1. In₃Se₃S(0001) surface (#164): r2SCAN+rVV10 ionization energy 6.20 eV
2. Ba2Cu2ThSe5 (C2/m), (10-1) surface: r2SCAN ionization energy 4.96 eV